We ran PBEsol+D3 on InGaPSb [I-4m2] and found that its E − E(Pmm2 ordering) is 6.334 meV per atom. When an atomically thin sheet of Hf4SSe7 is calculated with HSE06, the calculated band gap is 1.35 eV. When GaAl3B2As6 [Cm, monoclinic] (-1.5% biaxial strain in the (001) plane, other dimensions held) is calculated with PBE, the mh* (harmonic average over directions) is 0.230 m_e, the strain energy Es is 5.604 meV per atom and the mean in-plane normal stress in the tension-positive convention is -2.953 GPa. We ran PBE on SrHoNiAs2 [Cmc21, orthorhombic] and found that its enthalpy of formation is -1.02 eV per atom.